Task: estimate the r2SCAN+U result for Zn2BeFeSi2O8 (#146).
Answer: formation energy from the elements -2.48 eV atom⁻¹

Q: What does HSE06 give for NaCa2Mg2V3O12 (I41/acd)?
A: The theoretical minimum direct band gap is 5.13 eV, the theoretical density is 3.45 g/cc and the energy relative to competing phases is -36 meV/atom.

Q: What does r²SCAN give for the CaGaTiN3 (110) surface (#9) (remark: may be polar)?
A: The surface formation energy is 1.50 J/m2.

Task: estimate the r2SCAN+rVV10, from the Fermi surface result for LuBiSe2 (#166).
Answer: directionally averaged Drude plasma energy 3.83 eV

Q: What does r2SCAN+rVV10 give for ordered Mg0.75Zn2.25As2 (#24)?
A: The theoretical density is 5.04 g/cc, the energy relative to competing phases is 30 meV/atom and the cohesive energy (E_coh) is 2.59 eV atom⁻¹.

Q: What does HSE06 give for ZrI3 (#59)?
A: The theoretical minimum direct band gap is 1.00 eV and the theoretical energy gap including spin-orbit interaction is 0.79 eV.

Q: What does r²SCAN give for the (10-11) surface of Sc2TiC3 (P-3m1)?
A: The surface formation energy is 0.62 J/m2.

Task: estimate the r²SCAN result for KZn4ScO6 (#166) (temperature: 300).
Answer: largest eigenvalue of κ_lat (r2SCAN, phonon BTE, T = 300 K) 17.84 W/m·K, r2SCAN-BTE orientationally averaged lattice thermal conductivity at 300 K in the isotopically pure limit 15.16 W/m·K, four-phonon contribution to the total scattering rate of heat-carrying phonons at 300 K (BTE, r2SCAN) 7.7 %, phonon mean free path at 50% cumulative lattice thermal conductivity at 300 K (BTE, r2SCAN) 30.5 nm, κ_L along a at 300 K (BTE, r2SCAN) 17.84 W/m·K and κ_lat,b (300 K, BTE, r2SCAN) 17.84 W/m·K

Q: What does r²SCAN give for Ca2CoH6 (#225)?
A: The ratio of the two largest principal plasma energies (smaller/larger) is 1, the flat-surface solar absorptance is 71 %, the visible light transmission (VLT) at 200 nm film thickness is 11 %, the −ε_1/ε_2 at 555 nm is 0.00 and the optical reflectance for 555 nm light is 10 %.

Q: What does AMSET (on HSE06's bands) give for Cu2Se (#29) (wavelength: 980, thickness: 1500, diameter: 20, bias: 2, gap: HSE06, bands: hse06)?
A: The μ_e in the photodiode is 83.7 cm²/Vs and the photodiode hole mobility μ_h is 145.0 cm²/Vs.

Task: estimate the r2SCAN, for the best-conducting or the mean polarisation result for Th3Ni4In13 (#223) (remark: above a zero of ε1 at 0.70 eV that is too damped to count).
Answer: lowest plasmon energy ħω_p (highest-conductivity or averaged polarization) 12.42 eV

Q: What does Boltzmann equation in PET-MAD, on a structure that the potential relaxed and DFT didn't give for GaTe (#194) (temperature: 300, grain: 50)?
A: The direction-averaged κ_L for 50 nm grains at 300 K from the phonon BTE with an MLIP is 4.35 W/m·K.

Q: What does r²SCAN give for CuNb3O8 (P-1)?
A: The formation energy from the elements is -2.57 eV atom⁻¹.

Task: estimate the r²SCAN result for Mn2CoNi (#225).
Answer: bulk modulus K 183 GPa

Task: estimate the r²SCAN result for MoOs3 (Pmm2).
Answer: theoretical bandgap energy 0.00 eV

Q: What does HSE06 with spin-orbit coupling give for Bi4Se2S (#166)?
A: The HSE06 band gap including spin–orbit coupling is 0.00 eV and the HSE06 topological band gap is 0.00 eV.

Q: What does r²SCAN give for CsSr2LaNi8P8 (#129)?
A: The theoretical bandgap energy is 0.00 eV.

Task: estimate the r²SCAN result for Tl2RuO4 (#62).
Answer: largest site-resolved magnetic moment 0.76 Bohr magnetons, μ_0M_s 0.00 T and ferromagnetic stabilization energy relative to the lowest competing magnetic order -11 meV per magnetic atom

Q: What does r2SCAN+rVV10 give for Ca4SbBr5 (I41/amd)?
A: The ε(0) is 8.9.

Q: What does r2SCAN+rVV10 give for the (1-11) surface of CsMoOBr3F2 (P-1) (remark: perhaps lowered by a distortion)?
A: The surface formation energy is 0.11 J/m2.

Task: estimate the r²SCAN result for Ti2MoC2N (#166).
Answer: modulus of rigidity (G) 214 GPa and Young's modulus E 522 GPa

Q: What does r²SCAN give for SrAl2O(BO3)2 (#149)?
A: The bulk modulus K is 103 GPa.

Q: What does r²SCAN give for LuBeCrO4 (Pnma)?
A: The largest site-resolved magnetic moment is 2.43 Bohr magnetons, the μ_0M_s is 0.00 T and the ferromagnetic stabilization energy relative to the lowest competing magnetic order is -25 meV per magnetic atom.

Q: What does Boltzmann transport with scattering in proportion to the density of states (r2SCAN's bands fitted to HSE06's, with spin-orbit coupling) give for OsGa2 (I4/mmm)?
A: The undoped Seebeck coefficient at 600 K (scattering rate proportional to the DOS) is 430 μV/K, the S (n-type, 10²⁰ cm⁻³, 600 K, τ ∝ 1/DOS) is -180 μV/K and the Seebeck coefficient α at 600 K for 10²⁰ cm⁻³ hole doping with relaxation time τ ∝ 1/DOS is 80 μV/K.

Q: What does r2SCAN+U give for AlV2O4 (#141)?
A: The theoretical minimum direct band gap is 0.42 eV.

Task: estimate the r2SCAN+D4 result for ScNb2N2 (R-3m).
Answer: theoretical density 6.86 g/cc and Fermi-level density of states 0.345 per eV per atom

Q: What does r2SCAN+rVV10 give for Ti2Nb2Te (P4/nmm)?
A: The modulus of rigidity (G) is 39 GPa and the Young's modulus E is 99 GPa.

Task: estimate the r2SCAN+rVV10 result for ordered In0.5Al0.5S (#9).
Answer: bulk modulus K 25 GPa

Q: What does r²SCAN give for the ReB2-type WB2 (10-11) surface (#194)?
A: The surface formation energy is 3.50 J/m2.

Q: What does G0W0 with spin-orbit coupling give for ordered PtSe0.5S0.5 (#115)?
A: The theoretical bandgap energy is 1.08 eV.

Task: estimate the r²SCAN result for the (001) surface of Sr5CaPb2O8 (I-42m).
Answer: surface formation energy 0.52 J/m2

Q: What does r2SCAN+rVV10 give for the CdIn (201) surface (#123)?
A: The work function Φ is 3.98 eV.